| Crystal | System | Theory | Remark | Minimum non-bonding separation of adsorbate Zr from surface Cl [Å] | Largest Δr(Zr–N) upon adsorption [Å] |
|---|---|---|---|---|---|
| Zr(NMe2)4 adsorbed on Si(100)-(2×1), with one Cl on each dimer atom | coverage 0.85 per nm², intact | r2SCAN+rVV10 | the gap nearly closes, so it's sensitive to the cell and method; at best metastable, as a reacted form is lower in r2SCAN+rVV10 | 4.21 | 0.014 |